PBEsol on HSE06 geometries run on zinc monoxide (ZnO), O-site C, charge 0, spin 1, about C1 symmetry, nucleus: Zn with 3 O at 1.96 to 2.00 Å and 1 C at 2.01 Å, 2.01 Å from the atom with the most spin finished: ⁶⁷Zn electric quadrupole coupling e²qQ/h = 5.68 MHz, atomic spin population (Voronoi partitioning) = 0.088 electrons